Computed values

At the r²SCAN ΔSCF on r²SCAN+rVV10 geometries level, a surface In atom (bonded to 4 O, and to I of the adsorbate; 1.1 Å below the adsorbate-free surface's top heavy atom) beside intact adsorbed SiH2I2 on bare amorphous InGaZnO4 (coverage 0.86 per nm²) (remark: its lab check passed, but had no case like this; one small patch, and a learned potential made the glass; at best metastable, as a reacted form is lower) shows a XPS chemical shift of In 3d5/2 from the substrate component of -0.38 eV, an initial-state In 3d5/2 chemical shift referenced to the substrate signal of -0.39 eV and a core-hole screening contribution to the In 3d5/2 BE shift relative to the substrate signal of 0.01 eV.